Simulation summary

MgBi2O6 (P42/mnm), Nb substituting for Mg, 1 in 4 / vdW-DF-cx / computed ε(lowest unoccupied) − ε(highest occupied): 0.000 eV
PdCr2Te6, 2D sheet / HISS / computed ε(lowest unoccupied) − ε(highest occupied): 0.000 eV / largest on-site spin moment: 3.375 μB
CdHg4Te5 (Cm), Al substituting for Hg (site 2 of 2), 1 in 12 / hybrid DFT (HSE06) / computed ε(lowest unoccupied) − ε(highest occupied): 0.000 eV
monoclinic AlGa2In3As6 (Pm, no. 6), neutral antisite arsenic on the gallium sublattice (As_Ga) (site 1 of 2), simulation box of 24 atoms / rMS-RPBEl / computed ε(lowest unoccupied) − ε(highest occupied): 0.000 eV
In2Ga5As5Sb2 (Cm) / hybrid DFT (HSE06) / computed ε(lowest unoccupied) − ε(highest occupied): 0.128 eV
monoclinic barium bismuthate (C2/m, no. 12), yttrium dopant on a barium site (Y_Ba), on 1 of 6 sublattice sites / hybrid DFT (HSE06) / computed ε(lowest unoccupied) − ε(highest occupied): 0.000 eV
monoclinic ZnSn3Cd2O6 (Cm, no. 8), neutral cadmium-site vacancy (V_Cd) (4-fold site), simulation box of 24 atoms / DFT (LDA) / computed ε(lowest unoccupied) − ε(highest occupied): 0.000 eV
tetragonal zirconium monosulfide (I41md, no. 109), bismuth dopant on a zirconium site (Bi_Zr), on 1 of 18 sublattice sites / optB86b-vdW / computed ε(lowest unoccupied) − ε(highest occupied): 0.000 eV
tetragonal ordered AgIn0.5Ga0.5Te2 (I-42m, no. 121) / AM05 / computed ε(lowest unoccupied) − ε(highest occupied): 0.000 eV
monoclinic SnGe5Se3Te3 (Cm, no. 8), neutral antisite selenium on the germanium sublattice (Se_Ge) (site 5 of 5), simulation box of 36 atoms / rSCAN / computed ε(lowest unoccupied) − ε(highest occupied): 0.000 eV
triclinic ordered In0.8Al0.2As0.2Sb0.8 (P1, no. 1) / DFT-PBEsol / computed ε(lowest unoccupied) − ε(highest occupied): 0.000 eV
Sb2SeTe2 (P-1), As substituting for Se (3-fold site), 1 in 6 / mBEEF / computed ε(lowest unoccupied) − ε(highest occupied): 0.000 eV
B8N3P4As (Pmm2), Al substituting for B (site 1 of 6), 1 in 32 / SCAN+rVV10 / computed ε(lowest unoccupied) − ε(highest occupied): 0.099 eV
SrSn4Se5 (C2/m), Sb substituting for Se (site 2 of 3), 1 in 15 / DFT-PBEsol / computed ε(lowest unoccupied) − ε(highest occupied): 0.000 eV
hexagonal zinc telluride (P6422, no. 181), nickel dopant on a zinc site (Ni_Zn), on 1 of 12 sublattice sites / hybrid DFT (HSE06) / computed ε(lowest unoccupied) − ε(highest occupied): 0.549 eV / net spin magnetisation per cell: 2 μB / largest on-site spin moment: 1.416 μB
pyrite-type SnO2 (Pa-3), Mo substituting for Sn, 6.25% Mo / DD-RSH-CAM / computed ε(lowest unoccupied) − ε(highest occupied): 2.006 eV / net spin magnetisation per cell: 1.999 μB / largest on-site spin moment: 1.772 μB
rock-salt SnSe (Fm-3m), Li substituting for Sn, 1 in 16 / DFT (r2SCAN) / computed ε(lowest unoccupied) − ε(highest occupied): 0.000 eV
cubic Al2Ta3C (P4132, no. 213), cadmium dopant on an aluminum site (Cd_Al), x_Cd = 6.25% / hybrid DFT (HSE06) / computed ε(lowest unoccupied) − ε(highest occupied): 0.000 eV
In3Ga3As4Sb2 (Pmm2) / MS-PBEl / computed ε(lowest unoccupied) − ε(highest occupied): 0.000 eV
rhombohedral Al6Ge5 (R-3c, no. 167), carbon dopant on an aluminum site (C_Al), x_C = 8.33% / hybrid DFT (HSE06) / computed ε(lowest unoccupied) − ε(highest occupied): 0.000 eV
monoclinic Ga3PAs2 (Pm, no. 6), neutral arsenic-site vacancy (V_As) (site 4 of 4), simulation box of 24 atoms / DFT-PBEsol / computed ε(lowest unoccupied) − ε(highest occupied): 0.000 eV
cubic Ag3PSe4 (P-43n, no. 218), molybdenum dopant on a phosphorus site (Mo_P), on 1 of 4 sublattice sites / DFT (r2SCAN) / computed ε(lowest unoccupied) − ε(highest occupied): 0.000 eV
stannite Cu2ZnSiTe4 (I-42m), Pt substituting for Si, 1 in 4 / r2SCAN+D3(BJ) / computed ε(lowest unoccupied) − ε(highest occupied): 0.000 eV
tetragonal SnSi2As4 (P-42m, no. 111), bismuth dopant on a tin site (Bi_Sn), on 1 of 4 sublattice sites / hybrid DFT (HSE06) / computed ε(lowest unoccupied) − ε(highest occupied): 0.000 eV